## amorphous In2O3, O atom (bonded to 3 In; 2.93 Å from the defect) at interstitial H (charge +1; as a hydroxyl; nearest metals In at 2.6 Å, In at 2.6 Å, In at 2.9 Å, In at 3.0 Å and In at 3.2 Å)
HSE06 on r2SCAN geometries results
remark: such values missed their lab check; a learned potential made the glass
¹⁷O C_Q: 5.24 MHz

## non-crystalline In-Ga oxide of metal composition In:Ga = 3:1, O atom (bonded to 3 In; 3.61 Å from the defect) at an O vacancy (charge +2; the missing O was bonded to 2 In and 1 Ga; nearest metals In at 2.1 Å, Ga at 2.4 Å, In at 2.8 Å, In at 3.1 Å and In at 3.5 Å)
HSE06 on r2SCAN geometries results
remark: such values missed their lab check; a learned potential made the glass; includes a lasting rearrangement of the glass
¹⁷O C_Q: 6.30 MHz

## amorphous In-Ga oxide (In:Ga = 1:1), O atom (bonded to 2 In and 1 Ga; 3.39 Å from the defect) at an O vacancy holding two H (charge +2; as one H on metal and a hydroxyl; the missing O was bonded to 2 In and 1 Ga; nearest metals Ga at 1.9 Å, In at 2.3 Å, In at 2.3 Å, Ga at 3.6 Å and In at 3.7 Å)
DFT (r2SCAN) results
remark: such values missed their lab check; a learned potential made the glass
¹⁷O C_Q: 5.39 MHz
ηQ: 0.52

## amorphous InGaZnO4 quenched at 270 K/ps, O atom (bonded to 3 In and 1 Zn at 2.05 to 2.34 Å), defect-free, quenched sample 7
LAK on r2SCAN geometries results
remark: such values missed their lab check; a learned potential made the glass
¹⁷O C_Q: 1.89 MHz

## amorphous Ga2O3, O atom (bonded to 3 Ga at 1.85 to 1.91 Å) (the lower in coupling of 2 such), defect-free, quenched sample 1
r2SCAN with semicore states results
remark: such values missed their lab check; a learned potential made the glass
¹⁷O C_Q: 5.35 MHz

## amorphous In-Ga-Zn oxide (In:Ga:Zn = 4:1:1), O atom (bonded to 3 In and 1 Ga at 1.86 to 2.59 Å), defect-free, quenched sample 4
r2SCAN with semicore states results
remark: such values missed their lab check; a learned potential made the glass
¹⁷O C_Q: -3.23 MHz

## amorphous In-Ga-Zn oxide (In:Ga:Zn = 10:1:1), O atom (bonded to 3 In at 2.05 to 2.18 Å), defect-free, quenched sample 2
r2SCAN with semicore states results
remark: such values missed their lab check; a learned potential made the glass
¹⁷O C_Q: 3.75 MHz

## non-crystalline In-Ga oxide of metal composition In:Ga = 1:5, O atom (bonded to 1 In and 2 Ga at 1.87 to 2.11 Å) (the lower in coupling of 2 such), defect-free, quenched sample 1
r2SCAN with semicore states results
remark: such values missed their lab check; a learned potential made the glass
¹⁷O C_Q: 4.27 MHz

## amorphous In-Ga-Zn oxide (In:Ga:Zn = 3:1:2), O atom (bonded to 2 In and 1 Ga at 1.84 to 2.15 Å), defect-free, quenched sample 7
r2SCAN with semicore states results
remark: such values missed their lab check; a learned potential made the glass
¹⁷O C_Q: 3.58 MHz

## non-crystalline In-Zn oxide of metal composition In:Zn = 1:2, O atom (bonded to 2 In and 1 Zn; 3.98 Å from the defect) at an O vacancy (charge 0; the missing O was bonded to 1 In and 3 Zn; nearest metals In at 1.9 Å, Zn at 2.0 Å, Zn at 2.5 Å, Zn at 2.6 Å and Zn at 3.3 Å)
HSE06 on r2SCAN geometries results
remark: such values missed their lab check; a learned potential made the glass; the structure isn't a minimum in HSE06; includes a lasting rearrangement of the glass
¹⁷O C_Q: 5.50 MHz

## amorphous indium gallium zinc oxide with an atomic ratio of In:Ga:Zn = 1:3:2, O atom (bonded to 1 In and 2 Ga; 3.07 Å from the defect) at interstitial H (charge +1; as a hydroxyl; nearest metals Ga at 2.4 Å, In at 2.7 Å, In at 2.7 Å, Ga at 3.0 Å and Zn at 3.3 Å)
DFT (r2SCAN) results
remark: such values missed their lab check; a learned potential made the glass
¹⁷O C_Q: 5.64 MHz
ηQ: 0.36

## amorphous In-Ga-Zn oxide (In:Ga:Zn = 5:1:6), O atom (bonded to 2 In and 1 Zn; 3.87 Å from the defect) at an O vacancy holding one H (charge -1; as H on metal; the missing O was bonded to 1 In, 1 Ga and 1 Zn; nearest metals In at 1.7 Å, In at 2.0 Å, In at 2.3 Å, Zn at 2.3 Å and Zn at 3.7 Å)
LAK on r2SCAN geometries results
remark: such values missed their lab check; a learned potential made the glass; the structure isn't a minimum in HSE06; metals trap two of the electrons, and in HSE06 such forms are almost never as stable as charge +1
¹⁷O C_Q: 5.01 MHz